Calculated properties

Calculations on CaRuO4 [I41/amd, tetragonal] with PBEsol+DMFT yield a largest screened d-shell local moment in the paramagnetic phase of 1.244 μB and a maximum equal-time d-shell moment of 1.939 μB.
With PBEsol+DMFT, we obtain for MgTiNi4 [F-43m] a largest screened d-shell local moment in the paramagnetic phase of 0.088 μB and a maximum equal-time d-shell moment of 1.678 μB.
With PBEsol+DMFT, we obtain for ZrIrCo [Imma, orthorhombic] a largest screened d-shell local moment in the paramagnetic phase of 0.313 μB, a maximum equal-time d-shell moment of 1.512 μB and a quasiparticle mass enhancement of 1.309.
With PBEsol+DMFT, we obtain for a chlorine dopant on an oxygen site (Cl_O) (next to 1 Ru) in hexagonal perovskite Ba3CaRu2O9 (1-in-18 replacement) (remark: not the ground state) a largest screened d-shell local moment in the paramagnetic phase of 1.643 μB and a maximum equal-time d-shell moment of 2.181 μB.
Calculations on SrNi4O8 [R-3m, rhombohedral] with PBEsol+DMFT yield a largest screened d-shell local moment in the paramagnetic phase of 1.681 μB and a maximum equal-time d-shell moment of 1.775 μB.
Calculations on NaBTiO4 [I-4, tetragonal] with PBEsol+DMFT yield a largest screened d-shell local moment in the paramagnetic phase of 0.000 μB and a maximum equal-time d-shell moment of 1.221 μB.
Calculations on CsCl-type ScCo with PBEsol+DMFT yield a largest screened d-shell local moment in the paramagnetic phase of 0.196 μB, a maximum equal-time d-shell moment of 1.359 μB and a quasiparticle mass enhancement of 1.409.
With PBEsol+DMFT, we obtain for the WCo(11-20) surface [R-3m, rhombohedral] (t_film = 6.7 Å) a largest screened d-shell local moment in the paramagnetic phase of 0.511 μB, a maximum equal-time d-shell moment of 1.546 μB and a quasiparticle mass enhancement of 1.631.
Calculations on Mn3N2 [P4/mmm, tetragonal] with PBEsol+DMFT yield a largest screened d-shell local moment in the paramagnetic phase of 4.179 μB and a maximum equal-time d-shell moment of 4.287 μB.
Calculations on the CoCu2Al3(11-20) surface [P3m1, trigonal] (t_film = 5.4 Å) with PBEsol+DMFT yield a largest screened d-shell local moment in the paramagnetic phase of 0.929 μB, a maximum equal-time d-shell moment of 1.562 μB and a quasiparticle mass enhancement of 2.037.
Calculations on an aluminum dopant on an indium site (Al_In) in InFeB2O6 [R-3, rhombohedral] (1-in-4 replacement) with PBEsol+DMFT (remark: not the ground state) yield a largest screened d-shell local moment in the paramagnetic phase of 4.752 μB and a maximum equal-time d-shell moment of 4.775 μB.
Calculations on a titanium dopant on a tantalum site (Ti_Ta) (site 3 of 3) in HfTa5C6 [C2/m, monoclinic] (1-in-15 replacement) with PBEsol+DMFT yield a largest screened d-shell local moment in the paramagnetic phase of 0.074 μB and a maximum equal-time d-shell moment of 1.510 μB.